Computed values

PBE0-D3(BJ)/SMD//B3LYP-D4 run on rupture of the Si–O bond of Si(NH2)3-OSiH3 (a model cluster for silicon oxynitride) by a water molecule with the aid of NH3 in aqueous solution, microsolvated by 3 extra waters, 1 mol/L etchant, associative route (remark: this method missed its lab check; the change with temperature is unreliable; probably overstates the barrier, as another protonated group would leave first) finished: log10 of the Eyring rate per bond in s⁻¹ (80 °C, 1 mol/L of etchant) = 1.9
LC-ωPBE-D3(BJ)/SMD//B3LYP-D4 run on cleavage of the Mo–O bond by aqueous OH⁻ in the MoO2(OH)-OMoO2OH cluster model of MoO3, no added explicit water, 1 mol L⁻¹ etchant, hydrolytic cleavage path (remark: this method missed its lab check; the change with temperature is unreliable; the metal has fewer neighbors than in many solids, so may react far more easily than its film; the metal may hold too few waters; with so few waters the barrier may be far off; ωB97M-V's barriers on metals are below measured ones; forms with a further bridge, which can be much lower, were left out) finished: log10 of the Eyring rate per bond in s⁻¹ (80 °C, 1 mol/L of etchant) = 9.5
PBE0-D3(BJ)/SMD//B3LYP-D4 run on NH3-mediated Al–N bond scission in the AlN model cluster Al(OH)2(H2O)-NHAl(OH)2(H2O) in water, plus 3 explicit H2O, etchant conc. 1 M, route beginning with attachment of the incoming group to the metal (remark: this method missed its lab check; the metal has fewer neighbors than in many solids, so may react far more easily than its film; the metal may hold too few waters; ωB97M-V's barriers on metals are below measured ones; forms with a further bridge, which can be much lower, were left out) finished: log10 of the Eyring rate per bond in s⁻¹ (25 °C, 1 mol/L of etchant) = 1.5
r2SCAN-D4/SMD//B3LYP-D4 run on reaction of F⁻ in water that breaks the Si-O bond of Si(CH2Cl)(CH3)2-OSiH3 (cluster model of a silylated oxide or low-k film), microsolvated by 3 extra waters, 1 mol/L etchant, associative route (remark: this method missed its lab check; the change with temperature is unreliable) finished: log10 of the Eyring rate per bond in s⁻¹ (80 °C, 1 mol/L of etchant) = -0.7